First-principles data

- 4H-SnSe$_{2}$, Nb on the Sn site, -3% biaxial strain in the (0001) plane, 1/8 doping: PBE+D3(BJ) (remark: doubtful: the moment doesn't fit the electron count, so bands are partly filled on this k-mesh) net spin moment of the cell 0.778 μB, largest spin moment on one atom 0.270 μB
- AlGa$_{3}$N$_{4}$ (Pmc2$_{1}$, no. 26), Mg on the Al site, on 1 of 4 sublattice sites: r2SCANh (remark: doubtful) net spin moment of the cell 0.003 μB, largest spin moment on one atom 0.004 μB
- AlIn$_{2}$N$_{3}$ (P3m1, no. 156), neutral vacancy on the Al sublattice, supercell size: 24 atoms: DFT-PBE net spin moment of the cell 3 μB, largest spin moment on one atom 0.891 μB
- AlGaSc$_{2}$O$_{6}$ (R3, no. 146), Pb on the Sc site (site 1 of 2), on 1 of 8 sublattice sites: DFT-PBE net spin moment of the cell 1 μB, largest spin moment on one atom 0.220 μB
- FeAsS (P21/c), Sn substituting for As, 1 in 12: DFT-PBEsol (remark: doubtful) net spin moment of the cell 0.469 μB, largest spin moment on one atom 0.148 μB
- Si$_{3}$C$_{5}$ (P$\bar{4}$3m, no. 215), N on the Si site, on 1 of 12 sublattice sites: DFT-PBE (remark: doubtful) net spin moment of the cell 0.182 μB, largest spin moment on one atom 0.004 μB
- Ga$_{2}$In$_{2}$SSe$_{3}$ (P3m1, no. 156), Zn on the Ga site (site 2 of 2), on 1 of 8 sublattice sites: PBE+D3 (remark: doubtful) net spin moment of the cell 0.005 μB, largest spin moment on one atom 0.000 μB
- GeCrTe3, Al substituting for Cr in a sheet, 25% Al: DFT-PBE net spin moment of the cell 9 μB, largest spin moment on one atom 3.297 μB
- α-GeTe (R3m, no. 160), neutral Te antisite on the Ge site, supercell size: 32 atoms: DFT-PBEsol (remark: doubtful) net spin moment of the cell 0.211 μB, largest spin moment on one atom 0.033 μB
- AuBe5-type ZrNi5 (F-43m), neutral Ni vacancy (16-fold site), 24-atom cell: AM05 net spin moment of the cell 0.765 μB, largest spin moment on one atom 0.142 μB
- Al$_{6}$C$_{3}$N$_{2}$ (R$\bar{3}$m, no. 166), Si on the N site, on 1 of 6 sublattice sites: WC (remark: doubtful: the moment doesn't fit the electron count, so bands are partly filled on this k-mesh) net spin moment of the cell 0.750 μB, largest spin moment on one atom 0.162 μB
- ZrGe$_{3}$O$_{8}$ (Immm, no. 71), Bi on the Ge site (site 2 of 2), on 1 of 6 sublattice sites: DFT-PBEsol (remark: doubtful) net spin moment of the cell 0.122 μB, largest spin moment on one atom 0.028 μB
- GaSe, As substituting for Se in a sheet, 1 in 18: DFT-PBEsol (remark: doubtful: the moment doesn't fit the electron count, so bands are partly filled on this k-mesh) net spin moment of the cell 0.501 μB, largest spin moment on one atom 0.072 μB
- CaPbTi2O6 (P4mm), Al substituting for Pb, 1 in 4: DFT-PBE (remark: doubtful: the moment doesn't fit the electron count, so bands are partly filled on this k-mesh) net spin moment of the cell 0.785 μB, largest spin moment on one atom 0.130 μB
- Zn$_{2}$CdTe$_{3}$ (P3m1, no. 156), neutral interstitial F atom, supercell size: 24 atoms: DFT-PBEsol (remark: doubtful) net spin moment of the cell 0.209 μB, largest spin moment on one atom 0.023 μB
- Al$_{2}$AsSb (R3m, no. 160), neutral vacancy on the Sb sublattice, supercell size: 28 atoms: PBE+D3 (remark: doubtful: the moment doesn't fit the electron count, so bands are partly filled on this k-mesh) net spin moment of the cell 0.891 μB, largest spin moment on one atom 0.194 μB
- BaCaW2O8 (I-4), In substituting for Ca, 1 in 4: DFT-r2SCAN net spin moment of the cell 1 μB, largest spin moment on one atom 0.308 μB
- Ge$_{3}$Si$_{3}$N$_{8}$ (P$\bar{6}$, no. 174), neutral vacancy on the Si sublattice, supercell size: 28 atoms: DFT-r2SCAN net spin moment of the cell 4 μB
- Fe$_{4}$Si$_{3}$Ge (R3, no. 146), neutral Fe antisite on the Si site, supercell size: 32 atoms: DFT-r2SCAN (remark: doubtful: the moment doesn't fit the electron count, so bands are partly filled on this k-mesh) net spin moment of the cell 23.18 μB, largest spin moment on one atom 2.940 μB
- orthorhombic ZnSiN$_{2}$, B on the Si site, on 1 of 8 sublattice sites: DFT-PBE net spin moment of the cell 0.999 μB, largest spin moment on one atom 0.108 μB
- TiSi$_{2}$O$_{6}$ (C222, no. 21), Bi on the Ti site, on 1 of 4 sublattice sites: DFT-PBE net spin moment of the cell 1 μB, largest spin moment on one atom 0.154 μB
- MnCaLi$_{3}$N$_{3}$ (R$\bar{3}$, no. 148), Sb on the Ca site, on 1 of 4 sublattice sites: DFT-PBE net spin moment of the cell 0.998 μB, largest spin moment on one atom 2.316 μB
- GaIn$_{2}$ScO$_{6}$ (R3, no. 146), neutral vacancy on the In sublattice (site 1 of 2), supercell size: 40 atoms: DFT-PBEsol net spin moment of the cell 2.999 μB, largest spin moment on one atom 0.418 μB
- B$_{6}$P (R$\bar{3}$m, no. 166), S on the P site, on 1 of 4 sublattice sites: rSCAN net spin moment of the cell 1 μB, largest spin moment on one atom 0.213 μB
- HfO2 (P42/nmc), Y substituting for Hf, 1 in 8: DFT (LDA) (remark: doubtful) net spin moment of the cell 0.001 μB, largest spin moment on one atom 0.000 μB
- ScAgKCsCl$_{6}$ (F$\bar{4}$3m, no. 216), Mg on the Ag site, on 1 of 4 sublattice sites: DFT-PBE net spin moment of the cell 1 μB, largest spin moment on one atom 0.248 μB
- In2GaAl2As5 (Cm), neutral As-on-Al antisite (site 1 of 2), 30-atom cell: RPBE net spin moment of the cell 0.000 μB, largest spin moment on one atom 0.000 μB
- Ga$_{5}$InN$_{6}$ (P3m1, no. 156), C on the N site (site 2 of 6), x_C = 16.7%: DFT-PBEsol (remark: doubtful) net spin moment of the cell 0.056 μB, largest spin moment on one atom 0.017 μB
- Zn$_{5}$MgO$_{6}$ (Cm, no. 8), neutral vacancy on the Zn sublattice (site 5 of 5), supercell size: 36 atoms: DFT-PBEsol (remark: doubtful: the moment doesn't fit the electron count, so bands are partly filled on this k-mesh) net spin moment of the cell 1.845 μB, largest spin moment on one atom 0.232 μB
- W$_{2}$S$_{3}$Se (P3m1, no. 156), Cl on the S site (site 5 of 6), x_Cl = 5.56%: PBE+D3(BJ) (remark: doubtful) net spin moment of the cell 0.247 μB, largest spin moment on one atom 0.046 μB
- MnMgTe$_{2}$ (P3m1, no. 156), neutral vacancy on the Mg sublattice (site 1 of 3), supercell size: 36 atoms: PW91+U net spin moment of the cell 43 μB, largest spin moment on one atom 4.582 μB
- ferroelectric NbLiO$_{3}$ (R3c, no. 161), Mn on the Li site, on 1 of 8 sublattice sites: DFT-PBE (remark: doubtful: the moment doesn't fit the electron count, so bands are partly filled on this k-mesh) net spin moment of the cell 4.601 μB, largest spin moment on one atom 4.296 μB